r2SCAN gives InGa2BN4 (space group Pm) a min. optical phonon freq. at Γ (imag. as negative) of -347.3 cm^-1. PBEsol gives ScAuTe2 (space group R-3m) a G_VRH of 9.29 GPa, a Hill-averaged Young's modulus of 25.93 GPa, an elastic constant C11 of 41.20 GPa, an elastic constant C12 of 21.49 GPa, an elastic constant C13 of 43.09 GPa and an elastic constant C33 of 181.3 GPa. PBEsol gives NbV7Ru4 (space group Cm) a density of states within about 0.4 eV of the Fermi energy of 0.836 states/eV per atom, a G_VRH of 108.2 GPa, a Hill-averaged Young's modulus of 283.8 GPa, an ω_max(Γ) of the simulation cell of 344.5 cm^-1, an E_mix (ref. V2Ru and Nb2Ru, both I4/mmm) of 24.53 meV per atom and an isotropic Poisson ratio (VRH) of 0.311. r2SCAN gives hexagonal-diamond Ge (space group P63/mmc) (shear strain of +4.5% between the [0001] and [11-20] directions) a calculated bandgap of 0.00 eV. WC predicts that Sc2S (space group P-3m1) (+3.6% axial strain in the [1-100] direction) has a cell volume per atom of 20.5 Å³ per atom. r2SCAN predicts that YZr2Ni (space group P4mm) has a ΔHf of -0.15 eV atom⁻¹. MN12-SX predicts that CdZn3Se3Te (space group Cm) (+3% axial strain in the [001] direction) has a calculated bandgap of 1.12 eV. LDA predicts that NbNiSi (space group I4/mmm) has a density of states within about 0.2 eV of the Fermi energy of 0.662 states/eV per atom. TASK gives TaCo2B2 (space group I4/mmm) (biaxially strained by -0.75% in the (110) plane) a density of states within about 0.2 eV of the Fermi energy of 0.455 states/eV per atom. PBEsol predicts that Sc2MgZn (space group P4/mmm) (lattice parameters set to Sc2AgZn values) has a bulk resistivity × MFP, basal plane of 11.20 10⁻¹⁶ Ω m² and a ρλ along the c-axis of 12.65 10⁻¹⁶ Ω m². r2SCAN predicts that Al3PAs2 (space group Imm2) (biaxially strained by -1.5% in the (001) plane) has a min. optical phonon freq. at Γ (imag. as negative) of 101.6 cm^-1, a lattice thermal conductivity at 300 K, averaged over x, y and z of 58.00 W/(m·K) and an average κL at 300 K (isotopically pure) of 58.00 W/(m·K). r2SCAN+rVV10 predicts that Na2AuCoO4 (space group Cm) (biaxially strained by +1.5% in the (100) plane) has a calculated bandgap of 1.52 eV.